Calculated properties

transition-state theory on rev-vdW-DF2//r2SCAN+rVV10 gives the reaction Hf(NEtMe)4 → Hf(NEtMe)3* + NEtMe* (Hf(NEtMe)4 = tetrakis(ethylmethylamido)hafnium) at a full inhibitor layer of pyridine (bound by pyridine → C5H4N* + ½ H2; 4.7 per nm²), less one molecule per cell, on bare W(110) slab (1.48 nm² cell, gas at 10 Pa) (remark: not checked against measurements; from a constrained structure, not a true saddle; with estimated vibrations) a log10 of the rate constant from the adsorbed state in s⁻¹ at 250 °C of -24.7.
transition-state theory on rev-vdW-DF2//r2SCAN+rVV10 gives 3-hexyne adsorbed on AlN(0001), with NH2 on three in four of the top Al atoms and NH3 on the rest (1.00 nm² cell, gas at 10 Pa) (remark: not checked against measurements; the polar slab has an unscreened field) a log10 of the equilibrium fractional coverage by the intact molecule at 250 °C, ignoring reactions of -8.8.